Computed values

Compound & Case & Method & Remark & Result \\
\hline
hexafluorobutadiene adsorbed on Si(100)-(2×1), with one Cl on each dimer atom & adsorbed without dissociation, 0.85/nm² & ωB97M-V//r2SCAN+rVV10 & not checked against measurements & adsorbate binding energy Eb (more negative = stronger binding) -0.33 eV \\
amorphous In2O3 & H atom (neighbours In at 1.82 Å (which has 4 O), In at 2.03 Å (5 O); nearest O at 2.37 and 2.47 Å) at interstitial H (charge -1; as H on metal; nearest metals In at 1.8 Å, In at 2.0 Å, In at 2.5 Å, In at 3.3 Å and In at 3.7 Å) & r2SCAN & such values missed their lab check, which had only other elements; a learned potential made the glass; usually not the lowest form at this charge & ²H NMR quadrupolar coupling parameter C_Q 0.049 MHz; asymmetry parameter of the nuclear quadrupole interaction 0.49 \\